Calculated properties

compound	space group	case	theory	remark	surface energy [J/m2]
vacancy-ordered double perovskite Cs2HfBr6	Fm-3m	(111) surface, 12.4 Å film	HSE	-	0.05
IrRuLa₄	Cmmm	(1 0 0) face, 4.7 Å slab	r²SCAN	-	0.82
Al₅Pd₂Ba	Immm	(0 1 0) face, 7.3 Å slab	HSE	doubtful: it includes the strain energy of another functional's geometry	1.17
Pd4NiIn5	P4/mmm	(110) surface, 6.8 Å film	PET-OMat-S (machine-learned potential)	-	0.75
AlB2-type TiB₂	-	(101̄1) face, 10.1 Å slab	LDA	doubtful: it includes the strain energy of another functional's geometry	3.71
Co₂Fe₃	P4/mmm	(1 1 0) face, 7.9 Å slab	r²SCAN	-	2.69
Fe2Ir3Zn	P4/mmm	(101) surface, 5.2 Å film	GGA-PBEsol	-	2.56
Cs₂TeCl₄I₂	I4/mmm	(1 0 1) face, 12.5 Å slab	HSE	-	0.04